With MS1, we obtain for ScAl5N6 (space group P-4m2, No. 115) (ε_biax = -1.6% in the (110) plane) a strain-induced change in total energy of 4.991 meV atom⁻¹ and a direction-averaged in-plane stress σ_ip (positive for tension) of -4.322 GPa.